First-principles data

Within RPBE, Ni-site Sn at the (011) twin boundary in NiSi (MnP structure type) (one segregated atom for every 0.66 nm² of boundary) (remark: not checked against measurements) is found to have a Rice-Wang change in the work of separation per solute atom (negative if embrittling) (solute left where the cleavage finds it) of -2.60 eV.